First-principles data

* C8H9N3O (space group P-1): r²SCAN+rVV10 ∂Eg/∂p -76.7 meV/GPa, calculated ∂Eg/∂(ln V) 0.97 eV, calculated rate of change of the minimum vertical gap with the natural logarithm of volume 0.85 eV, bulk modulus (K) 12.6 GPa
* La3Ga2Ge4 (space group C2/m): r²SCAN EFG tensor eigenvalue Vzz for Ga -3.53 ×10²¹ V/m², quadrupole asymmetry parameter for gallium 0.13, unsigned quadrupole coupling constant (QCC) of Ga 14.6 MHz, frequency of the uppermost Ga NQR line 7.32 MHz